First-principles data

BePbZn2S4 (I-42m) by DFT-r2SCAN => volume 20.8 Å³ per atom
ZrSn₃S₃Se₅ (P3m1, trigonal), lattice parameters set to TiSn₃S₃Se₅ values by DFT-HSE06 => calculated band gap 1.04 eV
RbTlPb₂Cl₆ (R3, rhombohedral), lattice parameters set to KTlPb₂Cl₆ values by PET-MAD-S 1.6 (machine-learned potential) => lowest optical phonon at the zone centre (negative if imaginary) 38.27 cm⁻¹
Zn₂SnSiAsP₃ (P1, triclinic) by PBEsol+U (remark: doubtful: it includes the strain energy of another functional's geometry) => energy of mixing from Zn2SnSiAs4 and Zn2SnSiP4 in the I-4 structure 3.201 meV/atom
Hf2ZrRuN4 (P4mm) by DFT-PBEsol => volume 11.2 Å³ per atom
Fr₂CdH₄ (I4/mmm, tetragonal) by DFT-PBEsol => volume 20.3 Å³ per atom
SrPbAlNbO6 (F-43m) by DFT-PBEsol => shear modulus (Hill average) 103.7 GPa, Young's modulus (Hill average) 261.6 GPa, highest zone-centre vibration of the computed cell 821.2 cm⁻¹, Poisson's ratio (Hill average) 0.262, longitudinal speed of sound in a polycrystal 6.699 km/s, transverse speed of sound in a polycrystal 3.805 km/s
Cu₄Hg₂SiGeS₈ (Pm, monoclinic), +0.5% [100] uniaxial strain by CHGNet 0.3.0 (machine-learned potential) => lowest optical phonon at the zone centre (negative if imaginary) 20.93 cm⁻¹
Ca₃GeO₅ (P-43m, cubic) by DFT-PBEsol => mean electron effective mass 0.42 electron masses
SnSi₅ (I-4m2, tetragonal) by DFT-HSE06 => calculated band gap 0.92 eV
Ba3Ti2Se6 (I4/mmm) by MACE-MPA-0 (machine-learned potential) => bulk modulus 39 GPa
Cu3AgCl4 (I-42m) by MACE-MPA-0 (machine-learned potential) => volume 21.9 Å³ per atom